Simulation summary

formula	system	theory	remark	core-level Ga 2p binding-energy shift (relative to its element's mean in the defect-free film) [eV]
a-InGaZnO4 model prepared by cooling at 270 K/ps	Ga atom (neighbours O at 1.84, 1.90 and 1.92 Å; H at 1.61 Å; nearest metal Zn at 3.08 Å; 1.62 Å from the defect) at an O vacancy holding two H (charge 0; as two H on metals; the missing O was bonded to 2 Ga and 1 Zn; nearest metals Zn at 1.8 Å, Ga at 2.0 Å, Ga at 2.2 Å, In at 3.6 Å and Zn at 3.7 Å)	HSE06 ΔSCF on r²SCAN geometries	not checked against measurements; a learned potential made the glass; includes a lasting rearrangement of the glass	0.05